Calculated properties

Q: What does optB88-vdW give for SnSSe (space group R3m) (on the lattice of WSSe)?
A: The D(E) averaged from about 0.2 eV below to about 0.2 eV above E<sub>F</sub> is 0.484 states/eV per atom.

Q: What does BEEF-vdW give for MoP<sub>2</sub> (space group #36)?
A: The volume is 14.8 Å^3/atom.

Q: What does LDA (VWN) give for MgAgAlSe<sub>3</sub> (space group #9)?
A: The computed bandgap is 1.11 eV.

Q: What does DFT-HSE06 give for La<sub>2</sub>Rh<sub>4</sub>CoAs<sub>3</sub> (space group #115)?
A: The D(E) averaged from about 0.2 eV below to about 0.2 eV above E<sub>F</sub> is 0.340 states/eV per atom.

Q: What does MACE-MPA-0 (machine-learned potential) give for Pb4CdS4Se (space group R3m)?
A: The volume is 26.4 Å^3/atom.

Q: What does SevenNet-l3i5 (machine-learned potential) give for CaSnC2O6 (space group R-3)?
A: The volume is 13.7 Å^3/atom.

Task: estimate the DFT-r2SCAN result for AgAuGa<sub>2</sub>Te<sub>8</sub> (space group #2) (remark: doubtful: it includes the strain energy of another functional's geometry).
Answer: formation enthalpy -0.07 eV per atom

Task: estimate the LAK result for GeSb<sub>2</sub>Se<sub>2</sub>Te<sub>2</sub> (space group #166) (remark: doubtful: it includes the strain energy of another functional's geometry).
Answer: formation enthalpy 0.20 eV per atom

Task: estimate the DFT-PBEsol result for B2 RhAl (space group Pm-3m) (+0.75% biaxial strain in the (001) plane).
Answer: volume 13.4 Å^3/atom

Q: What does SG4 give for Ca<sub>6</sub>SnSiO<sub>2</sub> (space group #123) (remark: without LO-TO splitting)?
A: The highest Γ-point phonon frequency is 362 cm⁻¹.

Task: estimate the DFT-PBEsol result for Sc6SnGeSe4 (space group C2/m).
Answer: formation enthalpy -1.37 eV per atom

Task: estimate the DFT-HSE06 result for YWN<sub>3</sub> (space group #15) (at a pressure of 5 GPa).
Answer: volume 14.0 Å^3/atom

Task: estimate the DFT (LDA) result for Sr<sub>3</sub>Zn<sub>6</sub>Sn<sub>3</sub>PbGe<sub>2</sub> (space group #42) (with the lattice vectors of Sr<sub>3</sub>Zn<sub>6</sub>Ga<sub>3</sub>PbGe<sub>2</sub>).
Answer: D(E) averaged from about 0.4 eV below to about 0.4 eV above E<sub>F</sub> 0.303 states/eV per atom

Task: estimate the DFT-r2SCAN result for MnAg<sub>3</sub> (space group #123) ([110], [001] shear strain component = +3.6%).
Answer: magnetization M 0.00 μB per atom

Task: estimate the DFT-PBEsol result for FeMnCo<sub>2</sub>Pt<sub>8</sub> (space group #162) (with the lattice vectors of FeMnCo<sub>2</sub>Ni<sub>8</sub>) (remark: doubtful: the cells may be in different spin or electronic states, so their differences needn't come from the stated change).
Answer: magnetization M 0.26 μB per atom

Q: What does DFT-PBEsol give for RuAgF<sub>6</sub> (space group #148) (+2.4% strain along the [0001] axis, no transverse cell relaxation) (remark: doubtful)?
A: The directional harmonic mean hole mass ⟨1/m<sub>h</sub>*⟩⁻¹ is 3.563 m0.

Task: estimate the DFT-HSE06 result for BaBi2In2O7 (space group R32).
Answer: formation enthalpy -1.56 eV per atom

Q: What does DFT-PBEsol give for Ba2HfZrF12 (space group C222) (remark: doubtful)?
A: The directional harmonic mean hole mass ⟨1/m<sub>h</sub>*⟩⁻¹ is 1.784 m0.

Q: What does BEEF-vdW give for Hf<sub>2</sub>RuGe<sub>2</sub> (space group #127)?
A: The formation enthalpy is -0.64 eV per atom.

Q: What does DFT-PBEsol give for Zr3PtPdNiSi3 (space group P-62m)?
A: The D(E) averaged from about 0.4 eV below to about 0.4 eV above E<sub>F</sub> is 0.568 states/eV per atom.

Q: What does PBEsol+SOC give for Li<sub>3</sub>ScBi<sub>2</sub> (space group #164) (with the lattice vectors of Li<sub>3</sub>YBi<sub>2</sub>)?
A: The computed bandgap is 0.00 eV.

Q: What does BLYP give for Mg<sub>6</sub>GeO<sub>8</sub> (space group #225) (biaxially strained by +1.6% in the (001) plane) (remark: doubtful)?
A: The directional harmonic mean hole mass ⟨1/m<sub>h</sub>*⟩⁻¹ is 1.311 m0.

Q: What does DFT-PBEsol give for Ba2MgAgAl4 (space group C2/m) (-0.8% uniaxial strain along [010])?
A: The D(E) averaged from about 0.2 eV below to about 0.2 eV above E<sub>F</sub> is 0.695 states/eV per atom, the elastic strain energy is 0.321 meV per atom and the σ (uniaxial, tension positive) is -0.484 GPa.

Task: estimate the DFT (LDA) result for Ru2N (space group I41/amd).
Answer: formation enthalpy 0.30 eV per atom

Q: What does PET-OMat-S (machine-learned potential) give for Y<sub>2</sub>Ga<sub>4</sub>ScAlN<sub>8</sub> (space group #38)?
A: The volume is 13.5 Å^3/atom.

Task: estimate the MGGAC result for holmium iron boride (HoFe3B2) (space group P6/mmm) (remark: doubtful).
Answer: D(E) averaged from about 0.2 eV below to about 0.2 eV above E<sub>F</sub> 1.204 states/eV per atom

Task: estimate the RPA@r²SCAN result for CaNi<sub>2</sub>AlSi (space group #119).
Answer: formation enthalpy -0.40 eV per atom

Task: estimate the r²SCAN+rVV10 result for Zr<sub>3</sub>O (space group #182).
Answer: computed bandgap 0.00 eV

Q: What does LDA (VWN) give for ZrCrSe<sub>4</sub> (space group #10)?
A: The magnetization M is 0.37 μB per atom.

Task: estimate the optPBE-vdW result for MoTi<sub>3</sub>NiSi<sub>7</sub> (space group #25).
Answer: volume 15.6 Å^3/atom

Task: estimate the r²SCAN+D3(BJ) result for C<sub>7</sub>H<sub>11</sub>NO<sub>5</sub> (space group #2) (uniaxially strained by +2% along [010]).
Answer: longest C–neighbour distance in the first coordination sphere 1.401 Å and mean strain normal to the load axis -0.546 %

Task: estimate the DFT-r2SCAN result for RhBiTe (space group #198) (at a pressure of 3 GPa) (remark: doubtful: the gap is so narrow that the bands may be inverted).
Answer: directional harmonic mean hole mass ⟨1/m<sub>h</sub>*⟩⁻¹ 0.242 m0